Simulation summary

| crystal | method | remark | energy change on dissociation at 0 K [eV] |
|---|---|---|---|
| the gas-phase dissociation Sn(SiCl3)Cl3⁺ → SnCl3 + SiCl3⁺ | ωB97M-V//ωB97X-D3(BJ) | not checked against measurements | 0.49 |
| loss of F⁺ from gas-phase SiFClBr2⁺ leaving neutral SiClBr2 | ωB97M-V//ωB97X-D3(BJ) | not checked against measurements | 13.26 |
| gas-phase dissociation Ti(OEt)⁺ → Ti + OEt⁺ (rearranged) | ωB97M-V//ωB97X-D3(BJ) | not checked against measurements; a ground state's spin is unsure | 4.07 |
| gas-phase dissociation B(allyl)Me2⁺ → BMe2⁺ + allyl | ωB97M-V//ωB97X-D3(BJ) | not checked against measurements | 1.05 |
| the gas-phase dissociation IrMe(CO)4⁺ → IrMe(CO)3 + CO⁺ | ωB97M-V//ωB97X-D3(BJ) | not checked against measurements | 7.21 |
| fragmentation of gaseous TaO(NH2)⁺ to Ta(NH2)⁺ and a neutral O atom | ωB97M-V//ωB97X-D3(BJ) | not checked against measurements; a ground state's spin is unsure | 7.58 |
| dissociation of TaO2F⁻ into TaO2 and F⁻ in the gas phase | ωB97M-V//ωB97X-D3(BJ) | not checked against measurements | 5.41 |
| gas-phase fragmentation pathway [ReBr]⁺ → [Br]⁺ + Re | ωB97M-V//ωB97X-D3(BJ) | not checked against measurements; includes a large, rough spin-orbit shift | 6.40 |